{"formula": "melt-quenched amorphous InGaZnO4 (quench rate 270 K/ps)", "case": "O atom (bonded to 2 In and 1 Ga at 2.00 to 2.15 Å), melt-quench model no. 7, without defects", "xc": "LAK on r²SCAN geometries", "remark": "such values missed their lab check; a learned potential made the glass", "¹⁷O quadrupole coupling C_Q (eQV_zz/h) [MHz]": 4.96}